{"compound": "Mo2NiB2", "space_group": "P4/mbm", "system": "(100) surface, no spin", "method": "DFT (r2SCAN)", "γ_surf [J m⁻²]": 3.2}
{"compound": "(0001) Li6Tc3N6HF2 surface", "space_group": "P63/mcm, #193", "method": "DFT (r2SCAN)", "γ_surf [J m⁻²]": 1.2}
{"compound": "(10-17) Sr3Tc4O12 surface", "space_group": "R-3m, #166", "method": "DFT (r2SCAN)", "γ_surf [J m⁻²]": 1.3}
{"compound": "(01-11) Fe6CoIrPt surface", "space_group": "P-3m1, #164", "method": "DFT (r2SCAN)", "γ_surf [J m⁻²]": 2.4}
{"compound": "(10-11) Co3Ni4Pd surface", "space_group": "R-3m, #166", "method": "DFT (r2SCAN)", "γ_surf [J m⁻²]": 1.9}
{"compound": "(211) Fe13Sn3 surface", "space_group": "Pm-3m, #221", "method": "DFT (r2SCAN)", "remark": "perhaps lowered by a distortion", "γ_surf [J m⁻²]": 1.8}
{"compound": "(01-2) Cs10CrAs14O4I2 surface", "space_group": "P1, #1", "system": "NSP calculation", "method": "r2SCAN+rVV10", "remark": "perhaps lowered by a distortion", "γ_surf [J m⁻²]": 0.2}
{"compound": "LuYCo2C2", "space_group": "P42/mcm", "system": "(113) surface", "method": "DFT (r2SCAN)", "γ_surf [J m⁻²]": 2.0}
{"compound": "(111) BaSc2Se4 surface", "space_group": "P2/m, #10", "method": "DFT (r2SCAN)", "γ_surf [J m⁻²]": 0.3}
{"compound": "(1-10) Cd3Cr9TeS15 surface", "space_group": "P1, #1", "method": "DFT (r2SCAN)", "γ_surf [J m⁻²]": 0.7}
{"compound": "Zr4CoPd4Pb4", "space_group": "P-43m", "system": "(100) surface", "method": "DFT (r2SCAN)", "γ_surf [J m⁻²]": 1.4}
{"compound": "(111) ordered Ge0.625Si0.375O2 surface", "space_group": "Cmmm, #65", "method": "DFT (r2SCAN)", "γ_surf [J m⁻²]": 1.4}
{"compound": "(051) ordered Be2GaGe1.5Si0.5N5 surface", "space_group": "C2, #5", "method": "DFT (r2SCAN)", "remark": "may be polar", "γ_surf [J m⁻²]": 2.4}
{"compound": "(551) cubic K2SiF6 surface", "method": "DFT (r2SCAN)", "γ_surf [J m⁻²]": 0.2}
{"compound": "(001) MgZr3N4 surface", "space_group": "I4/mmm, #139", "method": "DFT (r2SCAN)", "γ_surf [J m⁻²]": 1.5}
{"compound": "(111) NiPd6Sb surface", "space_group": "Fm-3m, #225", "method": "DFT (r2SCAN)", "γ_surf [J m⁻²]": 1.3}
{"compound": "(130) Fe4Ir surface", "space_group": "I4/m, #87", "method": "DFT (r2SCAN)", "γ_surf [J m⁻²]": 2.7}
{"compound": "(100) ordered Sn0.125Ge0.875 surface", "space_group": "P-43m, #215", "method": "DFT (r2SCAN)", "γ_surf [J m⁻²]": 1.0}
{"compound": "(170) Be4BO4N surface", "space_group": "Cmc21, #36", "method": "DFT (r2SCAN)", "γ_surf [J m⁻²]": 1.6}
{"compound": "MnFeCo2", "space_group": "Pmm2", "system": "(010) surface", "method": "DFT (r2SCAN)", "γ_surf [J m⁻²]": 2.2}
{"compound": "Nd2CuAlO6", "space_group": "P21/c", "system": "(10-1) surface", "method": "DFT (r2SCAN)", "γ_surf [J m⁻²]": 1.6}
{"compound": "(110) B20 MnSi surface", "method": "DFT (r2SCAN)", "γ_surf [J m⁻²]": 1.8}
{"compound": "(0001) Al2O3 surface", "space_group": "R-3m, #166", "method": "DFT (r2SCAN)", "γ_surf [J m⁻²]": 0.1, "measured": "Al2O3 (phase not stated): mean surface energy = 0.905 J/m² (face)"}
{"compound": "(10-11) Ba2MgC6O6N6 surface", "space_group": "R-3, #148", "method": "DFT (r2SCAN)", "remark": "perhaps lowered by a distortion", "γ_surf [J m⁻²]": 0.5}